With r2SCAN, we obtain for Ba$_2$O$_6$PuTl (C2/m, #12) an E_above_hull of 34 meV/atom, a cohesion energy of 5.19 eV/atom, a theoretical density of 7.53 g/cc and a SOC-corrected formation energy of -2.597 eV/atom.